Si(100)-(2×1), with one OH and one H on each dimer, and every OH on the same side of the row, then modified (OH replaced by Cl: 0.8 per nm²), recoil ejection of SiCl from the surface, kick along the outward normal to the group SiCl as a whole, which has 3 Si-Si bonds to the surface and whose Si lies 2.10 Å below the highest atom, 1.18 nm² cell at 0 K, one trajectory after a recoil of 10.16 eV by r²SCAN molecular dynamics => spin magnetic moment within the atom-centered spheres of the SiCl at 112.3 fs into the trajectory 0.12 μB, spin magnetic moment within the atom-centered spheres of the SiCl at 146.8 fs into the trajectory 0.28 μB